DFT (PBEsol) run on Co3RuGeSi3 in R3, #146, (0001) biaxial strain, ε = -3% finished: DOS near EF (about ±0.2 eV) = 0.582 states/eV per atom, near-EF spin polarization = -21.29 %, maximum atom-resolved spin moment = 0.248 Bohr magnetons, total energy per atom referenced to zero strain = 26.13 meV/atom, ⟨σ∥⟩ (tension positive) = -12.52 GPa
AM05+SOC run on RuW in Pm-3m, #221, using the TiRu cell parameters finished: DOS near EF (about ±0.2 eV) = 1.946 states/eV per atom, maximum atom-resolved spin moment = 0.205 Bohr magnetons, maximum on-site orbital magnetic moment (absolute value) = 0.012 Bohr magnetons
r2SCAN meta-GGA run on TlY2CsTe4 in P-6m2, #187, (0001) biaxial strain, ε∥ = +2.4%, ε⊥ = 0 finished: calculated energy band gap = 1.6 eV
SOGGA run on PbCoMn2 in F-43m, #216 finished: formation enthalpy = 0.4 eV per atom
DD-RSH-CAM run on C4H4O2 in P21 finished: calculated Eg^dir = 7.532 eV
DFT (PBEsol) run on ZrTaCSn in P6_3mc, #186 (remark: doubtful) finished: ΔE relative to the P-3m1 configuration = -5.310 meV/atom
DFT-LDA run on Ga2Au2LaMg2 in R-3m, #166 finished: calculated energy band gap = 0.0 eV
DFT (PBEsol) run on GaAlNi2Ir2Ca4 in C2, #5 finished: calculated energy band gap = 0.0 eV
HSE06 hybrid DFT run on CdPb4Se2Te3 in I4mm, #107 finished: calculated Eg^dir = 0.853 eV
PBE0 run on Pb2CaTe3 in Immm, #71, uniaxial strain ε = -1% along [010] finished: calculated energy band gap = 2.3 eV
PET-OMat-S (machine-learned potential) run on Ir2FeIn in Fm-3m, #225, using the MgFeIr2 cell parameters finished: incompressibility = 241 GPa
r2SCAN meta-GGA run on Zn4Sn3SeTe6 in C2/m, #12 finished: mean bond length between the Zn site and its 6 nearest neighbours = 2.959 Å